AuCu2Li (space group #119), +2.4% biaxial strain in the (110) plane | r²SCAN | density of states N(E) averaged over approximately E_F ± 0.2 eV 0.253 states/eV per atom | Fermi velocity averaged over the Fermi surface 10.24 10⁵ m/s | E(ε) − E(0) 9.133 meV per atom | mean in-plane stress (negative in compression) 4.477 GPa
Cd2Mn (space group #123) | GGA-PBEsol (remark: not the ground state) | density of states N(E) averaged over approximately E_F ± 0.2 eV 0.681 states/eV per atom | Fermi velocity averaged over the Fermi surface 5.110 10⁵ m/s | spin polarization near the Fermi level -44.32 % | Hill shear modulus 29.06 GPa | aggregate Young's modulus Y (VRH) 75.41 GPa | elastic stiffness constant C11 113.4 GPa
CrHf8 (space group #139) | MS1 | density of states N(E) averaged over approximately E_F ± 0.2 eV 1.375 states/eV per atom
AcAgO6Te (space group #149) | rSCAN (remark: doubtful: a missing or small moment may come from starting with too little spin, or none) | density of states N(E) averaged over approximately E_F ± 0.2 eV 0.897 states/eV per atom
AsBiLaLu (space group #160), +3% biaxial strain in the (0001) plane | r2SCAN+D4 | density of states N(E) averaged over approximately E_F ± 0.2 eV 0.106 states/eV per atom
AgFePt2 (space group #123) | r2SCAN+rVV10 | density of states N(E) averaged over approximately E_F ± 0.2 eV 0.471 states/eV per atom | Fermi velocity averaged over the Fermi surface 6.021 10⁵ m/s | spin polarization near the Fermi level -40.75 % | largest local spin magnetic moment μ_spin 3.391 μB
Ir7Ni2 (space group P-31m), on the lattice of Co7Ni2 | r²SCAN | density of states N(E) averaged over approximately E_F ± 0.2 eV 0.793 states/eV per atom | Hill shear modulus 395.2 GPa | aggregate Young's modulus Y (VRH) 1042 GPa | elastic stiffness constant C11 1648 GPa | elastic stiffness constant C12 733.8 GPa | elastic stiffness constant C13 572.0 GPa
CoGe4Ni2 (space group #166), on the lattice of PdNi2Ge4 | GAM | density of states N(E) averaged over approximately E_F ± 0.2 eV 0.491 states/eV per atom
ZrRhCuIn (space group F-43m) | MGGAC | density of states N(E) averaged over approximately E_F ± 0.2 eV 0.710 states/eV per atom | Fermi velocity averaged over the Fermi surface 3.614 10⁵ m/s
Mo4NiRu (space group #156), at 10 GPa | SOGGA | density of states N(E) averaged over approximately E_F ± 0.2 eV 0.917 states/eV per atom
Ir4MgSc (space group #216), -1% uniaxial strain along [111] | HSE12s+SOC | density of states N(E) averaged over approximately E_F ± 0.2 eV 0.699 states/eV per atom
Al3NiSc2 (space group #166) | sX-LDA | density of states N(E) averaged over approximately E_F ± 0.2 eV 0.555 states/eV per atom
In2Mg5Pd (space group #139), +1% biaxial strain in the (001) plane, other dimensions held | HSE (remark: doubtful) | density of states N(E) averaged over approximately E_F ± 0.2 eV 0.363 states/eV per atom
SeTi2 (space group #194) | optB88-vdW | density of states N(E) averaged over approximately E_F ± 0.2 eV 0.735 states/eV per atom
Zr2HfRh3 (space group Immm) | BEEF-vdW | density of states N(E) averaged over approximately E_F ± 0.2 eV 0.490 states/eV per atom
Al3Co3Ni2Ti2 (space group #99) | MS0 | density of states N(E) averaged over approximately E_F ± 0.2 eV 0.425 states/eV per atom | spin polarization near the Fermi level 38.77 % | largest local spin magnetic moment μ_spin 1.282 μB
AgAuNiSn (space group #156), at 10 GPa | HSEsol | density of states N(E) averaged over approximately E_F ± 0.2 eV 0.264 states/eV per atom
HgSeSn4Te4 (space group #107), +3% shear strain between [110] and [001] | r2SCAN+rVV10 | density of states N(E) averaged over approximately E_F ± 0.2 eV 0.258 states/eV per atom
Co3Hf2Zr (space group #123) | HSEsol | density of states N(E) averaged over approximately E_F ± 0.2 eV 0.325 states/eV per atom | spin polarization near the Fermi level 55.74 % | largest local spin magnetic moment μ_spin 1.604 μB
O6YZn2 (space group #162), on the lattice of YMn2O6 | TPSS (remark: doubtful: the cells may be in different spin or electronic states, so their differences needn't come from the stated change) | density of states N(E) averaged over approximately E_F ± 0.2 eV 1.236 states/eV per atom
AgGaY (space group #12) | r²SCAN | density of states N(E) averaged over approximately E_F ± 0.2 eV 0.441 states/eV per atom | Hill shear modulus 43.92 GPa | aggregate Young's modulus Y (VRH) 112.0 GPa | Poisson's ratio from the Hill-averaged bulk and shear moduli 0.275 | polycrystalline longitudinal sound velocity 4.489 km/s | v_t (polycrystal) 2.501 km/s
Ta2V (space group #139) | MS-PBEl | density of states N(E) averaged over approximately E_F ± 0.2 eV 1.508 states/eV per atom | Fermi velocity averaged over the Fermi surface 4.069 10⁵ m/s
V2Pt3Zn (space group P4/mmm) | SOGGA11 | density of states N(E) averaged over approximately E_F ± 0.2 eV 0.647 states/eV per atom
RhV (space group #65), -2.25% uniaxial strain along [010], other dimensions held | r²SCAN | density of states N(E) averaged over approximately E_F ± 0.2 eV 0.614 states/eV per atom | Fermi velocity averaged over the Fermi surface 3.081 10⁵ m/s | uniaxial stress (tension positive) -9.165 GPa
FeCo4Sn5 (space group P4/mmm), on the lattice of FeCo4Ga5 | r2SCAN+rVV10 | density of states N(E) averaged over approximately E_F ± 0.2 eV 0.716 states/eV per atom
Mo7Ti (space group #65), -3% biaxial strain in the (100) plane, other dimensions held | r²SCAN | density of states N(E) averaged over approximately E_F ± 0.2 eV 0.630 states/eV per atom | E(ε) − E(0) 57.29 meV per atom | mean in-plane stress (negative in compression) -20.25 GPa
Nd2BiO2 (space group I4/mmm) | r²SCAN (remark: doubtful: the cell isn't fully relaxed) | density of states N(E) averaged over approximately E_F ± 0.2 eV 1.544 states/eV per atom | spin polarization near the Fermi level 91.51 % | largest local spin magnetic moment μ_spin 2.802 μB
PdNi2In (space group I-4m2) | rMS-RPBEl | density of states N(E) averaged over approximately E_F ± 0.2 eV 1.357 states/eV per atom | Fermi velocity averaged over the Fermi surface 2.036 10⁵ m/s
Ag5Al4 (space group #71), -2.4% biaxial strain in the (010) plane | r²SCAN | density of states N(E) averaged over approximately E_F ± 0.2 eV 0.312 states/eV per atom | E(ε) − E(0) 1.929 meV per atom | mean in-plane stress (negative in compression) -1.060 GPa
ordered Ta0.5Nb0.5MnNi2 (space group #123) | r²SCAN | density of states N(E) averaged over approximately E_F ± 0.2 eV 0.654 states/eV per atom | spin polarization near the Fermi level -52.92 % | largest local spin magnetic moment μ_spin 3.047 μB
Ni2Te (space group #194) | HSE | density of states N(E) averaged over approximately E_F ± 0.2 eV 0.572 states/eV per atom
HfNbSnS6 (space group Cm) | OFR2 | density of states N(E) averaged over approximately E_F ± 0.2 eV 0.290 states/eV per atom